DFT results

At the r²SCAN+SOC level, praseodymium oxysulfide (Pr2O2S) (No. 164) shows a magnetic moment per atom of 0.8 μB/atom. According to DFT-PBEsol, Mo6MnFeAl4C4 (Cm) has a magnetic moment per atom of 0.1 μB/atom.